At the r2SCAN meta-GGA level, Sc₂Mg₃Ag₃ (R3m) shows an elastic stiffness constant C11 of 119 GPa, an elastic stiffness constant C12 of 51.9 GPa, an elastic stiffness constant C13 of 35.6 GPa, an elastic stiffness constant C33 of 136 GPa, an elastic stiffness constant C44 of 22.8 GPa and an elastic stiffness constant C14 of -14.4 GPa. According to r2SCAN meta-GGA, CrRu₃Ga₂ (P4/mmm) has a gallium 4p occupation number per atom of 2.1 and an EF-referenced center of mass of the occupied Ga 4p partial DOS of -4.04 eV.